{"formula": "IrZnSbS2", "sg": "Pca21, orthorhombic", "case": "wavelength: 430, thickness: 500, diameter: 20, bias: 1.2, gap: HSE06, bands: semilocal", "xc": "HSE06, with r2SCAN's spin-orbit correction", "calculated absorber energy bandgap (Eg) in the photodiode [eV]": 2.24}